{"formula": "alpha-molybdenum digermanide", "case": "neutral Mo vacancy defect, Mo-rich", "xc": "r2SCAN", "unrelaxed formation energy [eV]": 3.11, "change of net moment [μB]": 0.0}
{"formula": "orthorhombic Ir2S3 (iridium(III) sulfide)", "sg": "Pbcn", "case": "neutral S vacancy defect, Wyckoff position 4c at (0, 0.55, 0.25), S-rich limit", "xc": "r2SCAN", "unrelaxed formation energy [eV]": 3.39, "change of net moment [μB]": 0.0}